Compound; Space group; System; Theory; Remark; Result
Al2Ti2TaNbO12; Pma2; -; Meep, on r2SCAN with the gap of HSE06; -; "wire-grid extinction ratio at 193 nm 43.5 dB; wire-grid transmittance at 193 nm 27 %"
KNaCaCuO2; I-4m2, #119; -; r2SCAN; -; "density 3.24 g/cm³; energy above competing phases 342 meV/atom; cohesive energy 3.63 eV/atom; states at Fermi level 0.30 per eV per atom"
CaMgZn4Al4Ge4; P3m1; -; r2SCAN; -; "shear modulus 42 GPa; Young's modulus 104 GPa"
Ni4Nb2O9; P3c1, #158; -; r2SCAN+U; -; calculated least direct gap 2.83 eV
Sn7Te3S10Cl8; P1; -; r2SCAN+rVV10; without LO-TO splitting; top optical phonon 404 cm-1
Ag2HgCl4; Cmmm, #65; -; HSE06; -; calculated band gap 2.21 eV
LuHf7NiRh4Ir3Bi8(10-14); R3m, #160; NSP calculation; r2SCAN+rVV10; may be polar; surface energy 1.69 J/m2
Ba2LaAs2Cl(001); Pmmn, #59; -; r2SCAN; -; ionization energy 1.95 eV
Sr2Pt; I4/mcm, #140; -; r2SCAN; -; net moment 0.00 μB/atom
NaCu7Ti2Se8; P-4m2, #115; -; r2SCAN; -; "shear modulus 20 GPa; Young's modulus 53 GPa"
vanadyl sulfate; P4, #75; temperature: 300; Boltzmann equation in r2SCAN+U+rVV10; -; "mean width of the phonons, as a share of their frequency, in r2SCAN+U at 300 K 1.0 %; share of the lattice thermal conductivity that is tunnelling between modes at 300 K by the Boltzmann equation in r2SCAN+U 2.20 %"
LiZnGeTaN4; I-4, #82; gap: HSE06, wavelength: 589, thickness: 500; r2SCAN with independent particles and HSE06's gap, at long wavelengths; -; "long-wave refractive index by independent particles 2.33; long-wave birefringence by independent particles 0.118"
Pb3La2Sn3S12(010); Pmc21, #26; -; r2SCAN+rVV10; -; ionization energy 6.40 eV
LiNiGa2; Fm-3m, #225; -; r2SCAN; -; energy of formation -0.38 eV/atom
Gd2Si2O7; Fd-3m; -; HSE06; -; "calculated least direct gap 6.09 eV; calculated band gap with spin-orbit coupling 6.00 eV"
DySc2Ta3N6(11-20); P63/mcm, #193; -; r2SCAN; -; work function 3.25 eV